Computed values

## GaS (P6_3/mmc), β-GaS structure, uniaxial tensile stress along [0001]
r2SCAN+rVV10 results
remark: the structure may change to another form before the highest stress
gap between the layers (at 10% tensile strain): 3.947 Å
gap between the layers (at 12.5% tensile strain): 4.144 Å

## S2Zr (P-3m1), 1T polytype, shear on the (0001) plane along [1-100], all other stress components relaxed
r2SCAN+rVV10 results
remark: the indices depend on the axes' setting, which may be turned 180° about c from the usual one
gap between the layers (at 0% shear strain): 2.973 Å
gap between the layers (at 1.4% shear strain): 2.975 Å
gap between the layers (at 3.5% shear strain): 2.986 Å
gap between the layers (at 7% shear strain): 3.018 Å
gap between the layers (at 8.8% shear strain): 3.038 Å
gap between the layers (at 10.5% shear strain): 3.057 Å